Within SG4, Mo3Al2C [P4132] (-1.6% uniaxial strain along [111]) is found to have a density of states within about 0.4 eV of the Fermi level of 0.662 states/eV per atom.
cubic GaO<sub>3</sub>Y [Pm-3m, No. 221] (on the lattice of LaGaO3) was studied in WC, where its hole mass (harmonic mean over directions) equals 0.791 m_e.
Sc5HfAg4 [P4/mmm] was studied in DFT (r2SCAN), where its elastic constant C33 equals 115.3 GPa, its elastic constant C44 equals 50.92 GPa, its Poisson's ratio (Hill average) equals 0.309, its longitudinal speed of sound in a polycrystal equals 4.500 km/s, its transverse speed of sound in a polycrystal equals 2.364 km/s and its elastic Debye temperature equals 287.2 K.
Within HSE06+D3, C18H14O2S2 [P-1] is found to have a lattice constant a of 3.907 Å, a lattice constant b of 9.855 Å, a lattice constant c of 10.75 Å, a density of 1.426 g/cm³ and a mean distance to the nearest neighbour of 1.164 Å.